Calculated properties

## orthorhombic KSrPdAg in Amm2
r2SCAN results
density of states within about 0.2 eV of the Fermi level: 0.286 states/eV per atom
mean Fermi velocity: 3.773 10⁵ m/s
Drude plasma energy (mean over directions): 2.209 eV
resistivity times mean free path, ρλ (mean over directions): 56.08 10⁻¹⁶ Ω m²

## La2YO3 in P-3m1, +2.4% biaxial strain in the (0001) plane
rSCAN results
density of states within about 0.2 eV of the Fermi level: 0.412 states/eV per atom
energy relative to the unstrained cell: 9.362 meV/atom
mean in-plane stress, positive in tension: 4.270 GPa

## trigonal ordered Sc0.25Al0.75N in P3m1, under biaxial strain of +0.5% in the (0001) plane
PBEsol results
lowest optical phonon at the zone centre (negative if imaginary): 123.2 cm⁻¹
mean lattice thermal conductivity at 300 K: 86.80 W/(m K)
lattice thermal conductivity across the c axis at 300 K: 109.4 W/(m K)
lattice thermal conductivity along the c axis at 300 K: 41.64 W/(m K)
mean lattice thermal conductivity at 300 K with a single isotope of each element: 86.86 W/(m K)

## orthorhombic CuSn4 in Ccce
PBEsol results
remark: without LO-TO splitting
highest zone-center phonon: 159 cm⁻¹

## cubic NaLiTe in F-43m
PBEsol on HSE06 bands + SOC results
electron mobility at 300 K (mean over directions): 103.4 cm²/(V s)

## NaMgLa2 in Pmm2
PET-OMat-S (machine-learned potential) results
shear modulus (Hill average): 10.54 GPa
Young's modulus (Hill average): 26.87 GPa
Poisson's ratio (Hill average): 0.274
longitudinal speed of sound in a polycrystal: 2.856 km/s
transverse speed of sound in a polycrystal: 1.593 km/s
elastic Debye temperature: 165.5 K

## rhombohedral Y2LuAlO6 in R-3
r2SCAN results
lowest optical phonon at the zone centre (negative if imaginary): 136.5 cm⁻¹
mean electronic relative permittivity: 3.986
long-wavelength refractive index (mean over directions): 1.997
birefringence (extraordinary less ordinary index): -0.133

## tetragonal FeGe2 (iron digermanide) in I4/mcm
r2SCAN results
magnetic moment: 0.56 μB per atom

## beta-HfMo2O8 in C2/c, +3% uniaxial strain along [100]
HISS results
computed smallest direct gap: 5.355 eV
energy relative to the unstrained cell: 3.935 meV/atom
uniaxial stress, positive in tension: 3.281 GPa

## monoclinic PdAu4Sn in C2/m
LDA results
formation energy: -0.12 eV per atom

## hexagonal HfGe2 (hafnium digermanide) in P6_222, same cell size and shape as TaGe2
PBEsol results
density of states within about 0.2 eV of the Fermi level: 0.346 states/eV per atom

## monoclinic Au3Cu2 in C2/m
PBEsol results
density of states within about 0.4 eV of the Fermi level: 0.292 states/eV per atom

## tetragonal Ti5SnIn2O2 in I4/mmm
PBEsol results
formation energy: -1.06 eV per atom

## BiPO4 in Cmcm
G0W0+BSE results
binding energy of the lowest direct exciton: 0.684 eV
energy of the lowest bright exciton: 4.892 eV
refractive index at 589 nm with excitons: 2.122

## La2Y3Ta2O12 in C2/m
r2SCAN results
volume: 14.2 Å³ per atom

## tetragonal Zn3SSe2 in I-4m2
LDA results
lowest optical phonon at the zone centre (negative if imaginary): 65.25 cm⁻¹